Calculated properties

formula  space group  theory  DOS(EF) [per eV per atom]
cesium cadmium arsenide CsCd4As3  R-3m  r2SCAN+rVV10  0.013
Pd8SbAs2  C2/m  r2SCAN meta-GGA  0.33
CaSc2Rh3 intermetallic  P4/mmm  r2SCAN meta-GGA  0.32
Sr4Pt2Al3  C2/m  r2SCAN meta-GGA  0.41
La7Ni3 intermetallic  P63mc  r2SCAN meta-GGA  0.95
CaLa3Al2 intermetallic  Pmc21  r2SCAN meta-GGA  0.93
barium silver germanide Ba8Ag2Ge  Cm  r2SCAN meta-GGA  0.72
YMg2Cu2 intermetallic  I4/mmm  r2SCAN meta-GGA  0.58
Hf2CrCo3 intermetallic  R-3m  r2SCAN meta-GGA  0.84
Y2Pd4In3 intermetallic  Cmce  r2SCAN meta-GGA  0.51
K3Pd3P2  R-3m  r2SCAN meta-GGA  0.47
RhPd3Pt4 intermetallic  I4/mmm  r2SCAN meta-GGA  1.49
ScPd5Si  P4/mmm  r2SCAN meta-GGA  0.16
yttrium silver fluoride YAg3F7  Cm  r2SCAN meta-GGA  0.46
SrHfNi10 intermetallic  Pmmm  r2SCAN meta-GGA  0.76
Zr2NiBi intermetallic  P21/m  r2SCAN meta-GGA  0.66